DFT results

orthorhombic La₂AgAu (Pmc2₁) by r²SCAN → states at Fermi level with spin-orbit coupling 0.62 per eV per atom
Mg3AuBi (P21/m) by r²SCAN → states at Fermi level with spin-orbit coupling 0.30 per eV per atom
Sc6RuSn2 (P-62m) by r²SCAN → states at Fermi level with spin-orbit coupling 0.46 per eV per atom
orthorhombic MoCoIr₂ (Ama2) by r²SCAN → states at Fermi level with spin-orbit coupling 0.51 per eV per atom
hexagonal Hf₃PdAl₃Ge₂ (P6̄2m) by r²SCAN → states at Fermi level with spin-orbit coupling 0.49 per eV per atom
orthorhombic Hf₆NbIr₅ (Cmmm) by r²SCAN → states at Fermi level with spin-orbit coupling 0.53 per eV per atom, cohesive energy with spin-orbit coupling 7.07 eV/atom
rhombohedral NiTa₈C₄S₈ (R3̄m) by r²SCAN → states at Fermi level with spin-orbit coupling 0.21 per eV per atom, cohesive energy with spin-orbit coupling 6.65 eV/atom
SrAu4In5 (C2/m) by r²SCAN → states at Fermi level with spin-orbit coupling 0.30 per eV per atom